First-principles data

r2SCAN predicts that Al₂La₆GeS₁₄ in #143 has a nearest-neighbour Ge–S distance of 2.18 angstrom, a nearest-neighbour Al–S distance of 2.20 angstrom and a nearest-neighbour La–S distance of 2.86 angstrom.
r2SCAN gives ZnS in P3m1 (at 600 K) a frequency ω at which the normalized cumulative κL of 100 nm grains reaches 50% of 68 1/cm and a frequency ω at which the normalized cumulative κL of 100 nm grains reaches 90% of 139 1/cm.
r2SCAN predicts that Ba₃Ge₆O₉N₄ in #143 (for T = 300 K) has a lattice thermal conductivity along the a axis within a single 100 nm grain of 1.4 W m-1 K-1, a single-grain lattice thermal conductivity κl (b axis, 100 nm grain) of 1.4 W m-1 K-1 and a κL ∥ c (within one 100 nm grain) of 0.98 W m-1 K-1.
r2SCAN predicts that AgGaSnSe4 in I-4 has an ordinary index of refraction no (E ⊥ c) of 2.740 and a nc of 2.788.
r²SCAN+U and HSE06 gives FeF3 in Pm-3m an ion-clamped dielectric constant of 2.45, an ionic dielectric constant of 5.51, a real part of the refractive index of 1.57, a birefringence Δn of 0.000, a reflectivity below the band gap of 0.049 and an electronic dipole polarizability of 4.46 Å³ per formula unit. Measurements on FeF3 (rhombohedral, R-3c) find a refractive index of 1.54 (single crystal, at 525 nm).
HSE06 with spin–orbit coupling gives Bi₂Pd₄Zr₃Sb₂ in #121 a σa/τ (undoped, 300 K) of 3.7e-05 ×10¹⁸ per Ω m s, a σa/τ (undoped, 600 K) of 0.025 ×10¹⁸ per Ω m s, a σa/τ (undoped, 900 K) of 0.27 ×10¹⁸ per Ω m s, an undoped electrical conductivity over relaxation time along the c axis at 300 K of 6.8e-06 ×10¹⁸ per Ω m s, an undoped electrical conductivity over relaxation time along the c axis at 600 K of 0.0070 ×10¹⁸ per Ω m s and an undoped electrical conductivity over relaxation time along the c axis at 900 K of 0.13 ×10¹⁸ per Ω m s.
r2SCAN predicts that Zn₂Ge₃O₈ in #12 has an rms displacement u_rms of O along [100] at T = 298 K of 0.075 angstrom, a b-axis RMS displacement of O at 298 K of 0.072 angstrom and a root-mean-square displacement of oxygen along the c axis at 298 K of 0.068 angstrom.
r²SCAN+U gives AlFeCu₂O₄ in #164 an ω_max of 836 1/cm, an average phonon frequency of 369 1/cm, a Debye temperature from the mean phonon frequency of 708 K, a width of the widest forbidden frequency range between phonon bands of 0 1/cm, a zero-point energy (ZPE) of 68.7 meV per atom and a specific heat at constant volume at 298 K of 0.547 kJ/(kg K).
HSE06 predicts that Ca₆ON₂F₃ in #12 has an ion-clamped dielectric constant of 4.49, a real part of the refractive index of 2.12, a birefringence Δn of 0.317, a reflectivity below the band gap of 0.129 and an electronic dipole polarizability of 24.2 Å³ per formula unit.
r2SCAN predicts that WMg₂AgO₆ in #1 (for T = 300 K) has a median free path ℓ of the phonons that carry heat of 31 nm, a median speed of heat-carrying phonons of 2.9 km s⁻¹ and a median relaxation time τ of the heat carriers of 8.7 ps.
r2SCAN gives CaZrGe2O7 in C2 a vibrational frequency with the highest IR intensity of 728 1/cm, a highest infrared intensity among the vibrational modes of 1795 km/mol, a total intensity of the IR-active modes of 9440 km/mol and a wavenumber of the highest-lying longitudinal polar phonon of 924 1/cm.
r2SCAN gives PdAs2O6 in P-31m (remark: without LO-TO splitting) a highest-frequency Γ mode without LO–TO splitting of 749 1/cm.
r2SCAN gives Sc₅AsS₅ in #12 a plasma frequency of 3.7 eV, an RMS Fermi speed of 0.58 ×10⁶ m/s, a D(EF) including both spins of 0.31 per eV per atom, an electron–phonon coupling constant λ of 0.26, a λtr of 0.32 and a phonon energy at 50% of the integrated transport EPC strength λtr of 25 meV.
r2SCAN predicts that CuYSe₂ in #156 has an average second-order on-site IFC of Y atoms of 119 N/m, an average second-order on-site IFC of Cu atoms of 51 N/m and an average second-order on-site IFC of Se atoms of 115 N/m.
r²SCAN+rVV10 gives Ca₂GeBr₆ in #162 a specific heat at constant volume at 298 K of 0.344 kJ/(kg K).
r2SCAN predicts that AlSbO₄ in #65 (for T = 300 K) has a phonon thermal conductivity along the a axis of 48 W m-1 K-1, a b-axis lattice thermal conductivity of 28 W m-1 K-1 and a lattice thermal conductivity along [001] of 58 W m-1 K-1.
HSE06 with spin–orbit coupling gives hole transport in Zn₂MgAs₂ in #164 a 600 K Seebeck coefficient when doped to 1e+18 carriers per cubic centimeter of 458 μV K⁻¹, a 600 K Seebeck coefficient when doped to 1e+19 carriers per cubic centimeter of 374 μV K⁻¹, a 600 K Seebeck coefficient when doped to 1e+20 carriers per cubic centimeter of 189 μV K⁻¹ and a 600 K Seebeck coefficient when doped to 1e+21 carriers per cubic centimeter of 75 μV K⁻¹.
r²SCAN with spin–orbit coupling predicts that negative charge carriers (e⁻) in Ni3Ti-type Pd₃Hf (remark: The undoped crystal's own electrons and holes change the coefficient by 10 μV/K or more up to 10²¹ per cm³ at 300 K, up to 10²¹ at 600 K and up to 10²¹ at 900 K, and the second set's often at heavier doping and lower temperature too. Those values, of which some even have their sign reversed, hang on the overlap, and on giving electrons and holes the same relaxation time. HSE06 gives these bands no gap) has a 600 K Seebeck coefficient when doped to 1e+18 carriers per cubic centimeter of 4 μV K⁻¹, a 600 K Seebeck coefficient when doped to 1e+19 carriers per cubic centimeter of 4 μV K⁻¹, a 600 K Seebeck coefficient when doped to 1e+20 carriers per cubic centimeter of 4 μV K⁻¹ and a 600 K Seebeck coefficient when doped to 1e+21 carriers per cubic centimeter of 5 μV K⁻¹.
r²SCAN+rVV10 gives BaGaAlSe4 in P4/nbm a volume per atom of 28.6 Å3/atom.
r²SCAN with spin–orbit coupling predicts that negative charge carriers (e⁻) in NaPO₃NH₃ in #173 has a 300 K Seebeck coefficient when doped to 1e+18 carriers per cubic centimeter of -406 μV K⁻¹, a 300 K Seebeck coefficient when doped to 1e+19 carriers per cubic centimeter of -215 μV K⁻¹ and a 300 K Seebeck coefficient when doped to 1e+20 carriers per cubic centimeter of -69 μV K⁻¹.
r²SCAN+rVV10 predicts that r-BS (for T = 600 K) has a wavenumber below which vibrational modes carry 50% of the heat current of 166 1/cm and a wavenumber below which vibrational modes carry 90% of the heat current of 292 1/cm.
HSE06 with spin–orbit coupling gives hole transport in ZnCu₂Sr₂O₂Se₂ in #139 a 900 K Seebeck coefficient when doped to 1e+18 carriers per cubic centimeter of 710 μV K⁻¹, a 900 K Seebeck coefficient when doped to 1e+19 carriers per cubic centimeter of 512 μV K⁻¹, a 900 K Seebeck coefficient when doped to 1e+20 carriers per cubic centimeter of 318 μV K⁻¹ and a 900 K Seebeck coefficient when doped to 1e+21 carriers per cubic centimeter of 142 μV K⁻¹.
r²SCAN+rVV10 gives BiSr₃N in #194 an average second-order on-site IFC of Sr atoms of 86 N/m, an average second-order on-site IFC of Bi atoms of 46 N/m and an average second-order on-site IFC of N atoms of 124 N/m.
r2SCAN predicts that Ca₂SrSbN in #123 (for T = 600 K) has a phonon thermal conductivity along the a axis of 2.2 W m-1 K-1, a b-axis lattice thermal conductivity of 2.2 W m-1 K-1 and a lattice thermal conductivity along [001] of 1.7 W m-1 K-1.
HSE06 with spin–orbit coupling gives AgBi2CuO2Se2 in P-4m2 an electrical conductivity per relaxation time σ/τ of the undoped material at 600 K of 0.0023 ×10¹⁸ per Ω m s and an electrical conductivity per relaxation time σ/τ of the undoped material at 900 K of 0.067 ×10¹⁸ per Ω m s.
r²SCAN with spin–orbit coupling gives AlSb in #136 (remark: The undoped crystal's own electrons and holes change the coefficient by 10 μV/K or more up to 10¹⁸ per cm³ at 900 K, and the second set's often at heavier doping and lower temperature too. Those values hang on the gap, and on giving electrons and holes the same relaxation time. r2SCAN usually makes a gap too narrow. HSE06 gives these bands a gap of 1.12 eV) a 600 K thermoelectric power (TEP) without doping of -324 μV K⁻¹ and a 900 K thermoelectric power (TEP) without doping of -238 μV K⁻¹.
r2SCAN predicts that VGd₃O₇ in #20 (remark: has imaginary modes) has a wavenumber of the most imaginary phonon mode of -305 1/cm, an ω_max of 800 1/cm and a frequency of the highest longitudinal optical (LO) mode at the Γ point of 800 1/cm.
r2SCAN predicts that Zn₂GeSiN₄ in #82 has an ω_max of 936 1/cm, a frequency of the highest longitudinal optical (LO) mode at the Γ point of 936 1/cm, an average phonon frequency of 459 1/cm, a Debye temperature from the mean phonon frequency of 881 K, a width of the widest forbidden frequency range between phonon bands of 83 1/cm and a zero-point energy (ZPE) of 85.4 meV per atom.
r²SCAN with spin–orbit coupling predicts that negative charge carriers (e⁻) in Zn₄OS₃ in #215 has a 600 K Seebeck coefficient when doped to 1e+18 carriers per cubic centimeter of -381 μV K⁻¹, a 600 K Seebeck coefficient when doped to 1e+19 carriers per cubic centimeter of -194 μV K⁻¹ and a 600 K Seebeck coefficient when doped to 1e+20 carriers per cubic centimeter of -66 μV K⁻¹.
r²SCAN+rVV10 gives CuMg2InSe4 in Cm a nearest-neighbour Cu–Se distance of 2.43 angstrom, a nearest-neighbour Mg–Se distance of 2.51 angstrom and a nearest-neighbour In–Se distance of 2.57 angstrom.
r²SCAN+U gives Ni₂CaTeO₆ in #146 a per-axis rms displacement of Ca atoms from equilibrium at 0 K of 0.045 angstrom, a per-axis rms displacement of Ni atoms from equilibrium at 0 K of 0.040 angstrom, a per-axis rms displacement of Te atoms from equilibrium at 0 K of 0.028 angstrom and a per-axis rms displacement of O atoms from equilibrium at 0 K of 0.054 angstrom.
HSE06 with spin–orbit coupling predicts that negative charge carriers (e⁻) in GaCdSbTe in #160 has a maximum PF/τ at 300 K with a Seebeck coefficient of at least 100 μV/K in magnitude of 0.83 ×10¹⁰ W/(m K² s) and a maximum PF/τ at 600 K with a Seebeck coefficient of at least 100 μV/K in magnitude of 2.7 ×10¹⁰ W/(m K² s).